Simulation summary

[DFT-r2SCAN] Mg8AgLu2LiS12 (P1): theoretical density = 3.93 g/cm³, energy above the convex hull of competing phases = 18 meV atom⁻¹, cohesive energy = 4.28 eV atom⁻¹
[DFT-r2SCAN] Pb2FeRuO6 (R3), (01-12) surface (remark: may be polar): surface energy γ = 0.84 J/m2